Calculated properties

NaIrS<sub>2</sub> (P-3m1) by r²SCAN+D3(BJ) -> ε(0) 10.3